DFT results

According to GGA-PBEsol, In4C3N (Pm-3m) has a formation energy of 1.13 eV per atom.
According to LDA, NbCrAs2Cl2 (P2/m) (remark: doubtful: it includes the strain energy of another functional's geometry) has a formation energy of -0.53 eV per atom.
At the GGA-PBE level, Sn2MgO3 (P4/nmm) (remark: doubtful: it includes the strain energy of another functional's geometry) shows a formation energy of -1.59 eV per atom.
At the GGA-PBEsol level, BiY2P3 (P-6m2) shows a formation energy of -0.87 eV per atom.
At the PBE+D3(BJ) level, HfSSe (P3m1) shows a formation energy of -1.52 eV per atom.
At the SevenNet-l3i5 (machine-learned potential) level, ZnMg3F8 (C2/m) shows a formation energy of -3.27 eV per atom.
According to GGA-PBE, NbVO4 (Cmmm) (remark: doubtful: it includes the strain energy of another functional's geometry) has a formation energy of -2.52 eV per atom.
According to GGA-PBE, Sn6Mn6Tm (P6/mmm) has a formation energy of -0.12 eV per atom.
At the GGA-PBEsol level, MoO2-type technetium(IV) oxide shows a formation energy of -1.57 eV per atom. When it is measured, the formation enthalpy is -103.7 kcal/mol (298 K).
At the SCAN level, NbV2TiO8 (Cmmm) (remark: doubtful: it includes the strain energy of another functional's geometry) shows a formation energy of -2.89 eV per atom.
According to GGA-PBEsol, Ni6Co3FeMn2 (Pmm2) (remark: doubtful: it includes the strain energy of another functional's geometry) has a formation energy of -0.01 eV per atom.
According to vdW-DF-cx, AlCuLa2 (P4/mmm) has a formation energy of -0.18 eV per atom.